formula & case & functional & remark & result \\
\hline
H/Nb(110) with 26.1 H atoms nm⁻² adsorbed on the originally clean surface & reaction 1/2 H2(g) → H(surface), 0.92 nm² surface cell & r2SCAN+rVV10 & this method missed its lab check & mean energy change of the reaction on going from zero to this coverage -0.82 eV; mean ΔE_rxn from 19.5 nm⁻² up to this coverage -0.58 eV \\
GaN(10-10), with one OH on each top Ga and one H on each top N, after adsorbing 4.1 HF per nm² & reaction HF(g) → HF(surface, split or whole), 0.99 nm² cell & HSE06//r2SCAN+rVV10 & not checked against measurements; a rebuilt layer, which a real surface needn't reach & mean energy change of the reaction on going from zero to this coverage -1.00 eV; mean ΔE_rxn from 2.0 nm⁻² up to this coverage -1.19 eV \\
initially clean α-Al2O3(0001) surface with 2.9 O atoms per nm² each replaced by 2 Cl & reaction O(surface) + 2 HCl(g) → 2 Cl(surface) + H2O(g), 1.37 nm² surface cell & r2SCAN+rVV10 & not checked against measurements; a rebuilt layer, which a real surface needn't reach & mean energy change of the reaction on going from zero to this coverage -1.69 eV; mean ΔE_rxn from 0.7 nm⁻² up to this coverage -1.69 eV \\
4H-SiC(000-1), with one H on each top C atom, after replacing 6.1 H per nm² by Br & reaction H(surface) + HBr(g) → Br(surface) + H2(g), 0.98 nm² cell & rev-vdW-DF2//r2SCAN+rVV10 & r2SCAN+rVV10 missed its lab check on metals; on the hexagonally stacked one of this polytype's two terraces & mean energy change of the reaction on going from zero to this coverage 0.70 eV; mean ΔE_rxn from 3.1 nm⁻² up to this coverage 0.99 eV \\
(2×1)-reconstructed Ge(100) with one H on every dimer atom after H→F exchange of 1.6 per nm² & reaction H(surface) + 1/2 F2(g) → F(surface) + 1/2 H2(g), 1.28 nm² surface cell & HSE06//r2SCAN+rVV10 & r2SCAN+rVV10 missed its lab check on metals & mean energy change of the reaction on going from zero to this coverage -3.11 eV \\
initially bare ZrN(100), after adsorbing 1.2 Br per nm² & reaction Br(g) → Br(surface), 0.84 nm² cell & r2SCAN+rVV10 & not checked against measurements & mean energy change of the reaction on going from zero to this coverage -4.40 eV \\
rearranged form of bare C54-TiSi2(001), after adsorbing 11.5 O per nm² & reaction H2O(g) → O(surface) + H2(g), 1.57 nm² surface cell & RPBE//r2SCAN+rVV10 & not checked against measurements; a rebuilt layer, which a real surface needn't reach; r2SCAN+rVV10's magnetism here may be an artefact & mean energy change of the reaction on going from zero to this coverage -1.17 eV \\
initially bare Au(100), after adsorbing 17.8 S per nm² & reaction H2S(g) → S(surface) + H2(g), 1.34 nm² cell & rev-vdW-DF2//r2SCAN+rVV10 & r2SCAN+rVV10 missed its lab check; a rebuilt layer, which a real surface needn't reach & mean energy change of the reaction on going from zero to this coverage -0.08 eV \\
initially bare Si(111), with adatoms and rest atoms (2×2), after adsorbing 5.2 I per nm² & reaction I(g) → I(surface), 1.53 nm² cell & HSE06//r2SCAN+rVV10 & r2SCAN+rVV10 missed its lab check on metals; a rebuilt layer, which a real surface needn't reach & mean energy change of the reaction on going from zero to this coverage -2.80 eV \\